Calculations on Mo3VS3Se5 (space group No. 156) with r²SCAN+rVV10 yield an electronic DOS in a window of about ±0.4 eV centered on the Fermi energy of 0.192 states/eV per atom, a spin polarization near E_F of -16.72 % and a max. atomic spin moment m_s of 1.024 Bohr magnetons. Calculations on Nb2VO6 (space group No. 12) with DFT-r2SCAN (remark: doubtful) yield a hole effective mass m_h* harmonically averaged over directions of 5.368 m_0. Calculations on a (010)-oriented surface of ordered Sc0.4In0.2Al0.4N (space group No. 44) (8.8-Å-thick slab) with optPBE-vdW yield an electron affinity χ of 2.78 eV. With r²SCAN+SOC, we obtain for Ta2NbCN2 (space group Cm) an electronic DOS in a window of about ±0.4 eV centered on the Fermi energy of 0.404 states/eV per atom. With DFT-HSE06, we obtain for chalcopyrite BeCN2 a hole effective mass m_h* harmonically averaged over directions of 0.549 m_0. With DFT-HSE06, we obtain for a (110) surface slab of Cu8Sb (~11 Å thick) a calculated VBM–CBM gap of 0.00 eV. With DFT-r2SCAN, we obtain for a (101)-oriented surface of Mg4HfAg5 (space group No. 123) (9.4-Å-thick slab) an average nearest-neighbor distance of 2.813 Å, a geometric slab thickness excluding atomic radii of 9.149 Å and a minimum distance between any two atoms of 2.774 Å. Calculations on CaAgO2 (space group No. 12) with SevenNet-l3i5 (machine-learned potential) yield a Debye temperature from elastic wave velocities of 369.1 K. With MACE-MPA-0 (machine-learned potential), we obtain for Mn3Fe2Co2 (space group No. 160) an isotropic shear modulus μ (Hill approximation) of 85.47 GPa, an isotropic Young's modulus in the Voigt–Reuss–Hill (VRH) scheme of 212.8 GPa, a C11 of 286.1 GPa, a C12 of 79.78 GPa, a C13 of 51.21 GPa and a C33 of 312.9 GPa. With optB88-vdW, we obtain for neutral interstitial titanium (Ti_i) in Ti3AgS6 (space group No. 163) (40-atom supercell, referenced to the pure elements) (remark: doubtful: it includes the strain energy of another functional's geometry) a formation energy of -1.45 eV. Calculations on a cadmium substitutional on palladium (Cd_Pd) (site 1 of 3) in Mg2Pd8Zn (space group No. 123) (1 in every 32 substituted) with PET-OMAD-S (machine-learned potential) yield a ΔE_sub of -0.60 eV. With DFT (LDA), we obtain for a phosphorus substitutional on sulfur (P_S) in ordered HgS0.25Se0.75 (space group No. 156) (1 in every 4 substituted) a calculated energy gap between occupied and unoccupied states of 0.000 eV. Calculations on a gallium substitutional on magnesium (Ga_Mg) in ordered Mg0.5Cd0.5S0.5Se0.5 (space group No. 123) (1 in every 8 substituted) with DFT-PBEsol yield a ΔE_sub of 2.17 eV. With DFT-HSE06, we obtain for a bismuth substitutional on tin (Bi_Sn) (12-fold site) in Pt5Sn2 (space group No. 123) (with 25% bismuth) an electronic DOS in a window of about ±0.4 eV centered on the Fermi energy of 0.268 states/eV per atom. Calculations on ordered Sr0.8Ca0.2S (space group No. 139) with PET-OMAD-S (machine-learned potential) yield a formation energy of -2.20 eV per atom. With DFT-HSE06, we obtain for a (010)-oriented surface of Pt5AgZn6 (space group No. 65) (18.0-Å-thick slab) a calculated VBM–CBM gap of 0.00 eV. Calculations on a neutral missing palladium atom (V_Pd) (site 4 of 5) in NbPd12Sn3 (space group No. 123) (32-atom supercell) with DFT-r2SCAN yield an electronic DOS in a window of about ±0.4 eV centered on the Fermi energy of 0.384 states/eV per atom. Calculations on a scandium substitutional on hafnium (Sc_Hf) (15-fold site) in Hf5Si3 (space group No. 193) (with 10% scandium) with DFT-r2SCAN yield an electronic DOS in a window of about ±0.4 eV centered on the Fermi energy of 0.449 states/eV per atom. Calculations on a neutral missing tungsten atom (V_W) in TiWPt2Si4 (space group No. 123) (32-atom supercell) with r²SCAN+SOC yield an electronic DOS in a window of about ±0.4 eV centered on the Fermi energy of 0.451 states/eV per atom. Calculations on a (010)-oriented surface of CoSn4 (space group No. 68) (23.0-Å-thick slab) with DFT-PBEsol yield an average nearest-neighbor distance of 2.646 Å, a geometric slab thickness excluding atomic radii of 20.03 Å and a minimum distance between any two atoms of 2.605 Å. Calculations on a (010)-oriented surface of ordered Mg0.5Cd0.5S0.25Te0.75 (space group No. 8) (6.7-Å-thick slab) with TASK yield a valence band maximum below the vacuum level of 5.79 eV. With rVV10, we obtain for ordered W0.5Mo0.5STe (space group No. 10) an isotropic shear modulus μ (Hill approximation) of 30.07 GPa, an isotropic Young's modulus in the Voigt–Reuss–Hill (VRH) scheme of 74.52 GPa and a Hill-averaged Poisson ratio of 0.239. With HISS+SOC, we obtain for a (100)-oriented surface of HfPd2Cu (space group No. 139) (7.9-Å-thick slab) (remark: doubtful: it includes the strain energy of another functional's geometry) a surface energy σ of 2.04 J m⁻². With DFT-HSE06, we obtain for ZnMoO4 (space group P21/c) a minimum distance between any two atoms of 1.746 Å.